formula & space group & method & net magnetic moment μ [Bohr magnetons per atom] \\
\hline
intermetallic Mn₂FeIn₃ & P4/mmm, tetragonal & r2SCAN & 0.44 \\
TiHf2VO8 & C222 & HSE12 & 0.08 \\